Simulation summary

According to r2SCAN+rVV10, the (110) facet of TeSe$_{4}$ [No. 9] has a surface energy of 0.19 J/m2.
At the DFT-r2SCAN level, MnInO$_{3}$ [No. 185] shows a volume of 11.5 Å³/atom.
According to DFT-r2SCAN, Cu3Ti2TaO8 [C2/m] has a formation energy of -2.24 eV/atom.
According to DFT-HSE06, Bi$_{3}$Ni$_{2}$CoO$_{8}$ [No. 26] has a formation energy of -1.18 eV/atom.
According to DFT-r2SCAN, CsRh$_{8}$Zn$_{2}$Ga$_{2}$As$_{3}$ [No. 123] has a net magnetic moment of 0.00 μB/atom.
According to DFT-r2SCAN, the (100) facet of ScGaO$_{3}$ [No. 12] has an ionization energy of 6.74 eV.
According to r2SCAN+rVV10, HgCdBe$_{3}$Se$_{5}$ [No. 20] has a volume of 21.1 Å³/atom.
At the DFT-r2SCAN level, the (20$\bar{2}$1) facet of TaWC$_{2}$ [No. 194] shows a surface energy of 2.27 J/m2.